First-principles data

Boltzmann equation in PBEsol gives K2NaAlF6 (Fm-3m) (temperature: 300) a PBEsol-BTE average phonon linewidth normalized by frequency at room temperature of 13.7 %.